Computed values

amorphous SiO2 surface at a coverage of 4.1 OH per nm², Cl atom (in a molecule with no bond to the surface; bonded to 3 F) of intact adsorbed ClF3, surface concentration Γ = 0.69 nm⁻² by r2SCAN+rVV10 (remark: one small patch, and a learned potential made the glass; the surface is metastable, as it has a lower form) -> min. Cl-F bond distance 1.62 angstrom, maximum bond distance r_max(Cl–F) 1.80 angstrom, vertical distance above the highest heavy atom of the adsorbate-free surface -0.6 angstrom